{"compound": "interstitial H in a stack of monoclinic HfO2(010) sandwiched between W(110) electrodes", "system": "2.0 Å from the electrode's outer plane at interface 1, 9.4×10¹³ per cm²", "method": "LAK", "remark": "one site in one model; not checked against measurements", "defect formation energy, EF set by the metal electrode, μ from the total energy of the H2 molecule [eV]": -0.80}
{"compound": "O vacancy in a stack of amorphous HfO2 and amorphous SiO2 between TiN(001) electrodes with 1.7 more O per nm²", "system": "6.5 Å from the electrode's outer plane at interface 2 (with the amorphous SiO2), in the amorphous SiO2, at a site bonded to 2 Si, 8.6×10¹³ per cm²", "method": "r2SCAN", "remark": "one site in one model; includes a wider rearrangement of the stack; not checked against measurements", "defect formation energy, EF set by the metal electrode, μ from the total energy of the O2 molecule [eV]": 5.42, "scavenging energy for moving this site's O to an interstitial site inside the electrode (negative = favourable) [eV]": 6.95, "ΔE_scav for O from this site into a N vacancy already present in the electrode (< 0 favourable) [eV]": 0.84, "segregation energy of this site's O to the nearer interface (negative = segregation favored) [eV]": 2.87}
{"compound": "F on O's site in a stack of amorphous Al2O3 between W(110) electrodes", "system": "1.9 Å from the electrode's outer plane at interface 1, at a site bonded to 1 Al + 3 W, 8.8×10¹³ per cm²", "method": "PBEsol", "remark": "one site in one model; not checked against measurements", "defect formation energy at the electrode Fermi level, referenced to F2 and O2 molecules [eV]": 0.31}
{"compound": "H interstitial in a metal–insulator–metal stack of amorphous HfO2 with Pt(111) electrodes", "system": "3.0 Å inside the electrode from interface 1, 9.9×10¹³ per cm²", "method": "LAK", "remark": "one site in one model; run without spin; not checked against measurements", "defect formation energy, EF set by the metal electrode, μ from the total energy of the H2 molecule [eV]": 0.47}
{"compound": "O-vacancy defect in an electrode/orthorhombic Hf0.5Zr0.5O2/electrode sandwich (both electrodes TiN(111), extra O: 5.6 atoms nm⁻²)", "system": "8.8 Å from the electrode's outer plane at interface 2, in the orthorhombic Hf0.5Zr0.5O2, at a site bonded to 1 Hf + 2 Zr, 6.3×10¹³ per cm²", "method": "LAK", "remark": "one site in one model; not checked against measurements", "defect formation energy, EF set by the metal electrode, μ from the total energy of the O2 molecule [eV]": 6.54, "scavenging energy for moving this site's O to an interstitial site inside the electrode (negative = favourable) [eV]": 8.01, "ΔE_scav for O from this site into a N vacancy already present in the electrode (< 0 favourable) [eV]": 1.70, "segregation energy of this site's O to the nearer interface (negative = segregation favored) [eV]": 2.81}
{"compound": "V_O in the a-SiO2/Mo(110) stack (two Mo(110) electrodes, O excess of 1.8 nm⁻²)", "system": "3.6 Å from the electrode's outer plane at interface 2, in the amorphous SiO2, at a site bonded to 2 Si, 8.9×10¹³ per cm²", "method": "LAK", "remark": "one site in one model; includes a wider rearrangement of the stack; not checked against measurements", "defect formation energy, EF set by the metal electrode, μ from the total energy of the O2 molecule [eV]": 5.25, "scavenging energy for moving this site's O to an interstitial site inside the electrode (negative = favourable) [eV]": 4.23}
{"compound": "O interstitial in a metal–insulator–metal stack of amorphous Al2O3 with Ru(0001) electrodes", "system": "3.5 Å inside the electrode from interface 1, 10.5×10¹³ per cm²", "method": "r2SCAN", "remark": "one site in one model; not checked against measurements", "defect formation energy, EF set by the metal electrode, μ from the total energy of the O2 molecule [eV]": 0.94}
{"compound": "H substituting for O in a TiN(001)/monoclinic HfO2(010)/TiN(001) stack carrying 3.7 extra O atoms per nm²", "system": "2.0 Å from the electrode's outer plane at interface 1, at a site bonded to 2 Hf + 1 Ti, 9.4×10¹³ per cm²", "method": "PBEsol", "remark": "one site in one model; not checked against measurements", "defect formation energy at the electrode Fermi level, referenced to H2 and O2 molecules [eV]": 4.20}
{"compound": "Ti on Al's site in a stack of amorphous Al2O3 between TiN(001) electrodes", "system": "2.0 Å from the electrode's outer plane at interface 1, at a site bonded to 4 O, 8.6×10¹³ per cm²", "method": "HSE06", "remark": "one site in one model; the defect moves or rebonds away from this site; includes a wider rearrangement of the stack; its own relaxation would lower it; far spins add noise; a hybrid's energy for a metal is a doubtful reference; not checked against measurements", "formation energy at the electrode's Fermi level (against hcp Ti and fcc Al) [eV]": 0.17}
{"compound": "N interstitial in a TaN(001)/amorphous HfO2/TaN(001) stack", "system": "2.1 Å from the electrode's outer plane at interface 1, 8.0×10¹³ per cm²", "method": "r2SCAN", "remark": "one site in one model; not checked against measurements", "defect formation energy, EF set by the metal electrode, μ from the total energy of the N2 molecule [eV]": -2.98}
{"compound": "Al on Ru's site in a stack of amorphous HfO2 between Ru(0001) electrodes", "system": "in the electrode's outer plane at interface 1, at a site bonded to 1 Hf + 9 Ru, 10.5×10¹³ per cm²", "method": "LAK", "remark": "one site in one model; not checked against measurements", "ΔHf at the electrode Fermi level vs. fcc Al and hcp Ru [eV]": -1.17}
{"compound": "O vacancy in a stack of amorphous ZrO2 sandwiched between TiN(001) electrodes", "system": "6.0 Å from the electrode's outer plane at interface 1, in the amorphous ZrO2, at a site bonded to 3 Zr, 8.6×10¹³ per cm²", "method": "LAK", "remark": "one site in one model; only metastable here; includes a wider rearrangement of the stack; a lone defect's would differ; not checked against measurements", "defect formation energy, EF set by the metal electrode, μ from the total energy of the O2 molecule [eV]": 5.13, "scavenging energy for moving this site's O to an interstitial site inside the electrode (negative = favourable) [eV]": 7.08, "ΔE_scav for O from this site into a N vacancy already present in the electrode (< 0 favourable) [eV]": 0.63}